Simulation summary

monoclinic Cd3SbBr3 in Pm was studied in TASK, where its calculated VBM–CBM gap equals 1.73 eV.

Within HSE, cubic ZnLaYAl in F-43m is found to have a calculated VBM–CBM gap of 0.00 eV.

trigonal BaCe2Se3 in P-3m1 was studied in HSE, where its calculated VBM–CBM gap equals 0.00 eV.

monoclinic GeTiO4 in Cc (-1% biaxial strain parallel to (100)) was studied in r2SCAN+D3(BJ)-ATM+SOC, where its calculated VBM–CBM gap equals 4.71 eV.

Within HSEsol, cubic NaMgHgSb in F-43m is found to have a calculated VBM–CBM gap of 0.49 eV.

orthorhombic CdZn4S4Se in Imm2 was studied in optB86b-vdW+U, where its calculated VBM–CBM gap equals 1.68 eV.

monoclinic Al5P2As3 in Cm (pressure: 6 GPa) was studied in HSE, where its calculated VBM–CBM gap equals 1.97 eV.

Within HSE, rhombohedral HgZn5S4Te2 in R3 (+4.5% [11-20]/[0001] shear strain) is found to have a calculated VBM–CBM gap of 1.51 eV.